Simulation summary

We ran rev-vdW-DF2 on the band of the bend of OH bonded to Si (mixed with the Si-O stretch of OH bonded to Si; one mode per cell) at the reacting site before the step O-H* + O-Hf(NEtMe)3* → (O)2Hf(NEtMe)2* + HNEtMe (earlier: Hf(NEtMe)4 binds at O-H and loses NEtMe as HNEtMe) on amorphous SiO2 with a surface OH density of 4.1 nm⁻² (1.5 nm² supercell) (remark: such values missed their lab check in r2SCAN+rVV10; one small patch, and a learned potential made the glass) and found that its harmonic vibrational frequency is 1035 cm-1.